DFT results

We ran r²SCAN on Ca2RuGa3 [P63/mmc] and found that its G is 47.9 GPa, its elastic modulus (E) is 118 GPa, its ν is 0.23, its density is 5.64 g/cm^3, its bulk modulus under hydrostatic loading is 72.2 GPa and its universal elastic anisotropy (A_U) is 0.25.
When Ca3MgPt3 [Cmcm] is calculated with r²SCAN, the G is 30.0 GPa, the elastic modulus (E) is 78.9 GPa, the ν is 0.32, the density is 7.72 g/cm^3, the bulk modulus under hydrostatic loading is 71.6 GPa and the universal elastic anisotropy (A_U) is 0.17.
We ran r²SCAN on CaIn2Ga [P4/mmm] and found that its G is 28.3 GPa, its elastic modulus (E) is 70.1 GPa, its ν is 0.24, its density is 5.93 g/cm^3, its bulk modulus under hydrostatic loading is 44.5 GPa and its universal elastic anisotropy (A_U) is 0.09.
When Y6PdCu5 [Cmmm] is calculated with r²SCAN, the G is 35.8 GPa, the elastic modulus (E) is 93.1 GPa, the ν is 0.30, the density is 6.34 g/cm^3, the bulk modulus under hydrostatic loading is 78.1 GPa and the universal elastic anisotropy (A_U) is 0.00.